Within PET-OMat-S (machine-learned potential), AgGaScSn [Pmmm] is found to have a shear modulus (Hill average) of 31.25 GPa, a Young's modulus (Hill average) of 81.59 GPa, a Poisson's ratio (Hill average) of 0.305, a longitudinal speed of sound in a polycrystal of 3.963 km/s, a transverse speed of sound in a polycrystal of 2.098 km/s and an elastic Debye temperature of 257.4 K. Within EAM (force field), WTa2Al [P42/mmc] (remark: doubtful: the cell is unstable against strain in DFT) is found to have a shear modulus (Hill average) of 71.13 GPa, a Young's modulus (Hill average) of 189.8 GPa, an elastic constant C11 of 355.1 GPa, an elastic constant C12 of 125.3 GPa, an elastic constant C13 of 115.2 GPa and an elastic constant C33 of 300.6 GPa.